Calculated properties

Within PBE+U, rhombohedral PbLa₂TiO₆ (space group R3̄, rhombohedral) is found to have an electron effective mass of 2.79 mₑ. Within MACE-MPA-0 (machine-learned potential), trigonal AlNbTe₂ (space group P3̄m1, trigonal) is found to have a single-crystal elastic constant C44 of 24.13 GPa, a Poisson's ratio (Hill) of 0.181, a longitudinal wave speed cL in a polycrystal of 3.175 km/s, a polycrystalline transverse sound velocity of 1.982 km/s and a Debye temperature from elastic constants of 224.6 K.